Calculated properties

According to HSE06 on r2SCAN+rVV10 geometries, a stack of MoS2, WS2 and MoS2 (bottom to top) in AbA BcB CaC stacking (sites lettered from the bottom, anions in capitals, strained to a common lattice) (remark: not checked against measurements) has a projected weight of the lowest-energy conduction band state on layer 2 from the bottom of 0.00 % and a projected weight of the lowest-energy conduction band state on layer 3 from the bottom of 0.00 %.